Calculated properties

Within r2SCAN, Al-terminated θ-CuAl2(001) with one adsorbed N atom per cell (144 Å² surface cell) is found to have a mean Al-N bond length between added atoms and substrate of 1.84 Å.